Simulation summary

At the RPA@r2SCAN level, AsP₂S₆ in P3̄1m shows an E_mix (ref. AsS₂ and PS₂, both P3̄m1) of -12.41 meV atom⁻¹.